gaseous TiF2(NH3), name: amminedifluorotitanium / binary-encounter-Bethe (BEB) theory on Hartree-Fock orbitals with an ωB97M-V threshold (remark: not checked against measurements; Hartree-Fock's electronic state may differ from DFT's) / electron collisional ionisation rate coefficient in a Maxwellian plasma with kT_e = 2 eV: 3.7e-16 m³/s / electron collisional ionisation rate coefficient in a Maxwellian plasma with kT_e = 3 eV: 1.8e-15 m³/s / electron collisional ionisation rate coefficient in a Maxwellian plasma with kT_e = 5 eV: 9.3e-15 m³/s / electron collisional ionisation rate coefficient in a Maxwellian plasma with kT_e = 10 eV: 4.7e-14 m³/s